First-principles data

[PBE0-D3(BJ)] gas-phase reaction SbH2(vinyl) → SbH2 + vinyl: d_reactant(Sb-C), leaving ligand = 2.136 Å, cumulative Wiberg-Mayer bond order of the leaving ligand to the remaining fragment = 0.95, relaxed force constant of the dissociating bond = 225 N/m, Bader fragment charge of the leaving ligand before dissociation = -0.37 e, electronic dissociation energy to unrelaxed fragments = 295 kJ mol⁻¹
[PBE0-D3(BJ)] gas-phase reaction SbH2Me → SbH2 + Me: d_reactant(Sb-C), leaving ligand = 2.161 Å, cumulative Wiberg-Mayer bond order of the leaving ligand to the remaining fragment = 0.98, relaxed force constant of the dissociating bond = 206 N/m, Bader fragment charge of the leaving ligand before dissociation = -0.32 e, electronic dissociation energy to unrelaxed fragments = 282 kJ mol⁻¹
[PBE0-D3(BJ)] the gas-phase reaction Sb(nPr)Cl2 → SbCl2 + nPr: d_reactant(Sb-C), leaving ligand = 2.156 Å, cumulative Wiberg-Mayer bond order of the leaving ligand to the remaining fragment = 0.92, relaxed force constant of the dissociating bond = 196 N/m, Bader fragment charge of the leaving ligand before dissociation = -0.27 e, electronic dissociation energy to unrelaxed fragments = 271 kJ mol⁻¹
[PBE0-D3(BJ)] gas-phase reaction SbMe2Ph → SbMe2 + Ph: d_reactant(Sb-C), leaving ligand = 2.150 Å, cumulative Wiberg-Mayer bond order of the leaving ligand to the remaining fragment = 0.90, relaxed force constant of the dissociating bond = 220 N/m, Bader fragment charge of the leaving ligand before dissociation = -0.40 e, electronic dissociation energy to unrelaxed fragments = 304 kJ mol⁻¹
[PBE0-D3(BJ)] gas-phase reaction SbMe2(iPr) → SbMe2 + iPr: d_reactant(Sb-C), leaving ligand = 2.180 Å, cumulative Wiberg-Mayer bond order of the leaving ligand to the remaining fragment = 0.90, relaxed force constant of the dissociating bond = 191 N/m, Bader fragment charge of the leaving ligand before dissociation = -0.33 e, electronic dissociation energy to unrelaxed fragments = 257 kJ mol⁻¹